Within r²SCAN+rVV10, a 2D sheet of NiRe2O8 in P-3m1 (thickness 1 layer) is found to have a hole eff. mass (directional harmonic avg.) of 2.459 mₑ and a largest atomic spin magnetic moment of 1.711 Bohr magnetons.

Within PBEsol, GaAlSe3 in Cc is found to have a hole eff. mass (directional harmonic avg.) of 0.401 mₑ.

Pt2AgSe3 in P-3m1 was studied in HSE06, where its hole eff. mass (directional harmonic avg.) equals 1.381 mₑ.

Within r2SCAN, CsRbH2Br2Cl2 in C2 (remark: doubtful) is found to have a hole eff. mass (directional harmonic avg.) of 1.530 mₑ.

Within rev-vdW-DF2, a 2D sheet of Po3Bi2 in R-3m (thickness 1 layer) is found to have a hole eff. mass (directional harmonic avg.) of 0.198 mₑ.

Within r2SCAN, Tl2MnSiSe4 in I-42m (remark: not the ground state) is found to have a hole eff. mass (directional harmonic avg.) of 0.756 mₑ and a largest atomic spin magnetic moment of 4.459 Bohr magnetons.

ScGaAl2N4 in Pm was studied in TM, where its hole eff. mass (directional harmonic avg.) equals 3.162 mₑ.

Bi4Sb2Se4S2Te3 in P-1 was studied in r²SCAN+D3(BJ), where its hole eff. mass (directional harmonic avg.) equals 0.547 mₑ and its mixing energy relative to Bi6Se4S2Te3 and Sb6Se4S2Te3 in the P-1 structure equals -2.877 meV/atom.